Calculated properties

r2SCAN+rVV10 run on Cd3O4Pb (I4mm) finished: calculated band gap = 0.6 eV